Simulation summary

Al1 Co2 Ge2(11-20) (No. 164), spin-restricted; r²SCAN; surface energy 1.39 J/m²
Au3 Zr5(001) (No. 123); r²SCAN; surface energy 1.49 J/m²
OsGa15Bi8P8 (C2); r2SCAN+rVV10; formation energy -0.12 eV per atom
B1 Nb2 Sn1(10-10) (No. 194); r²SCAN; surface energy 1.83 J/m²
Ca2 Cd1 S3 (No. 43); r2SCAN, averaged at 300 K, over all directions; mean hole mass 6.86 mₑ
Ag1 Al1 Hg2 Se4 (No. 121); HSE06; calculated least direct gap 0.99 eV
Ho1 In1 Zn1(11-24) (No. 194); r²SCAN; surface energy 1.14 J/m²
Hg2 Sr1(10-11) (No. 191); r2SCAN+rVV10; work function 2.98 eV
Tl2Ni3S4 (Fmmm), elements: metals; r²SCAN; energy of the cheapest swap of two unlike atoms 3.01 eV
Br4 Cl2 K2 Tc1(101) (No. 139); the study of adsorption in HSE06 (starting from r2SCAN+rVV10's structures); adsorption energy of CO by HSE06 -0.10 eV
Ag1 Al1 Pd4 (No. 12); r²SCAN; shear modulus 43 GPa; Young's modulus 118 GPa
B2 ScRh (Pm-3m), (211) surface; r2SCAN+rVV10; surface energy 2.23 J/m²
Bi1 Ge3 Li1 Te5(0001) (No. 160); r²SCAN; surface energy 0.28 J/m²
YMoO3 (Pnma); HSE06, on the structure from r2SCAN; electronic permittivity 5.45
chalcopyrite BeGeAs2; r2SCAN+rVV10; energy of the cheapest swap of two unlike atoms 0.84 eV
Nd3 Sb1 Te2 (No. 71); r2SCAN+rVV10; formation energy -1.65 eV per atom
ZnTiN2 (zinc titanium nitride) (No. 156), (11-20) surface; r²SCAN; surface energy 1.53 J/m²
S5 Sc6 Se1 (No. 12), point defect V_S^{0}, μ_S at the S-rich limit; r²SCAN; formation energy 4.33 eV
Ruddlesden–Popper SRO327 (No. 139); r²SCAN; bulk modulus 156 GPa
As1 In1 Se1 (No. 62); HSE06 with spin-orbit coupling where it matters, at 300 K; density-of-states mass of the holes in HSE06 1.18 mₑ
Al1 Cu1 Hg2 Se4 (No. 82), point defect O_i; the study of a defect (r2SCAN, against HSE06's band edges); defect's formation energy in mid-gap, under the growth that favours it 2.92 eV; interstitial's formation energy in mid-gap, from its element -0.94 eV
Ni6 Ti1 Zn1 (No. 65); r²SCAN; formation energy -0.21 eV per atom
C6H9AsO6 (arsenic(III) acetate) (No. 161); r2SCAN+rVV10; formation energy -0.66 eV per atom
NaCl-type neodymium monobismuthide(100), sites: 1; RPA, on RPBE's structures; adsorption energy of H in the RPA 0.74 eV